First-principles data

## La2MgGeO6 (space group R-3), Zr on La's site
DD-RSH-CAM results
(+/0) CTL above the VBM: 5.69 eV
(+/0) CTL below the CBM: 1.41 eV
(0/−) CTL above the VBM: 6.31 eV
(0/−) CTL below the CBM: 0.79 eV
(−/2−) CTL above the VBM: 6.34 eV
(−/2−) CTL below the CBM: 0.76 eV

## AgZnVO₄ (space group No. 82), Zn_V
r2SCAN with HSE06 band edges results
remark: further charges may be stable
(0/−) CTL above the VBM: 1.66 eV
(0/−) CTL below the CBM: 2.10 eV
(−/2−) CTL above the VBM: 2.29 eV
(−/2−) CTL below the CBM: 1.47 eV
(2−/3−) CTL above the VBM: 3.20 eV
(2−/3−) CTL below the CBM: 0.57 eV